Q: What does RPBE-D3//r2SCAN+rVV10 give for HF-adsorbed α-quartz SiO2 (0001) surface, 9.7 geminal silanol groups/nm² (molecularly adsorbed at 0.70 per nm²) (remark: the same calculation in r2SCAN+rVV10 missed its lab check)?
A: The adsorbate binding energy E_b (more negative = stronger binding) is -0.40 eV.

Q: What does r2SCAN+rVV10 give for the reaction [C2H3O2]* + MoOCl4 → Cl* + [C2H3O2]MoOCl3* at a full inhibitor layer of acetic acid (bound by AcOH + OH* → C2H3O2* + H2O; 5.4 per nm²), less one molecule per cell, on amorphous Al2O3 with 7.2×10¹⁴ OH/cm² (1.11 nm² supercell) (remark: one patch of a glass that a learned potential made; the reference layer relaxed to a lower form; the slab has a lower form)?
A: The reacting Mo···O separation at the transition state is 2.22 angstrom, the reacting Cl···Al separation at the transition state is 2.59 angstrom, the reacting Mo···Cl separation at the transition state is 2.54 angstrom and the reacting O···Al separation at the transition state is 2.28 angstrom.

Task: estimate the HSE06 hybrid DFT result for LaIrSi3 [I4mm] (after r2SCAN structural relaxation).
Answer: G/A (ballistic) across (001) 0.366 ×10¹⁵ S/m², G/A (ballistic) across (100) 0.365 ×10¹⁵ S/m², G/A (ballistic) across (110) 0.373 ×10¹⁵ S/m², G/A (ballistic) across (101) 0.379 ×10¹⁵ S/m² and G/A (ballistic) across (111) 0.373 ×10¹⁵ S/m²

Task: estimate the RPBE//rev-vdW-DF2 result for the bond-breaking step MoOCl* → MoCl* + O* on oxygen-precovered molybdenum (110), 10.7 O nm⁻² (surface cell area 1.12 nm²) (remark: the layer has a lower arrangement that the search missed; the barrier may be too high, as the path starts above the reactants' lowest state; the saddle has no imaginary mode on a rigid slab; the layer rearranges into a higher form than its reference, and a lower one may exist).
Answer: ΔE_TS relative to the clean surface (gas-phase reference for both) 2.38 eV

Q: What does rev-vdW-DF2 give for the reaction RuCl* + H* → Ru* + HCl* on Ru/Si-terminated CsCl-type RuSi(110) (remark: this method puts whole depositions too far uphill)?
A: The Δ_rE for separately adsorbed species is 1.55 eV.

Q: What does RPBE ΔSCF on r2SCAN+rVV10 geometries give for a Si atom (in ClSi; bonded to Cl, and to 2 Ru and Al of the surface) of reacted SiCl2 (split into ClSi (on Al and Ru) and Cl (on Al and Ru)) on pristine RuAl (110) facet (surface concentration Γ = 1.00 nm⁻²) (remark: its lab check passed, but had no case like this; other products may be lower)?
A: The Fermi-referenced Si 2p3/2 XPS binding energy calibrated to a single measured peak is 99.67 eV.

Task: estimate the r2SCAN meta-GGA result for a Ga monovacancy neighboring an O monovacancy (V(Ga)–V(O)) in IGZO (InGaZnO4) [P2/m] (ordered-cation model, O site with local environment Ga×2, Zn×2, mean 1.99 Å, N↑ − N↓ equivalent to 2 μB at q = +1 and 1 μB at q = 0) (remark: one charge is never the lowest (negative U); such values missed their lab check).
Answer: full width at half maximum of the emission band at 0 K for electron capture at charge +1 0.36 eV

Q: What does CCSD(T)//ωB97X-D3(BJ) give for electron attachment to an isolated BH2(OH) molecule with dissociation into neutral BH2 and the OH⁻ anion (remark: not checked against measurements)?
A: The thermochemical onset at 0 K is 4.69 eV.

Task: estimate the PBEsol on r2SCAN geometries result for Ca_Zn at the (111) CTB in zinc telluride (ZnTe) [F-43m] (rotation twin, q = 0) (remark: not checked against measurements).
Answer: ΔE_seg (site adjacent to the fault plane, nearest position, negative = segregation favored) -0.035 eV and E_seg at the most stable site near the fault, negative for binding -0.061 eV

Task: estimate the HSE06 hybrid DFT result for In on Si's site in beta-Si3N4 [P63/m] (with the pure elements as reservoirs) (remark: a lower state may be missing; not checked against measurements).
Answer: formation energy for E_F in the middle of the band gap 4.02 eV, energetically most favorable charge state, Fermi level halfway between VBM and CBM -1 e, formation energy E_f of the defect with charge 0 for a Fermi level at the top of the valence band 6.27 eV, formation energy E_f of the defect with charge -1 for a Fermi level at the top of the valence band 6.91 eV and formation energy E_f of the defect with charge -3 for a Fermi level at the top of the valence band 17.84 eV

Task: estimate the rev-vdW-DF2 result for the ALD surface step N2H4* + O* → NH2NH* + OH* on Ru(0001) with 11.8 nm⁻² of preadsorbed O (surface cell area 1.02 nm²) (remark: the barrier may be too low, as DFT didn't follow the whole path).
Answer: N–H distance in the transition state, breaking bond 1.35 angstrom, TS H···O distance (bond formation) 1.15 angstrom, ν_imag of the transition state (magnitude, slab frozen) 821 cm⁻¹, net Bader charge on the adsorbate in the activated complex -0.39 e and ZPE difference between transition state and initial state -0.16 eV

Q: What does r2SCAN on r2SCAN+rVV10 geometries give for a Pt atom (bonded to 4 P) of gaseous tetrakis(trifluorophosphine)platinum (Pt(PF3)4) (gas phase, single molecule)?
A: The ground-state Bader charge of Pt is -0.56 e and the q_Bader(Pt) with the core hole (hole charge included) is -0.38 e.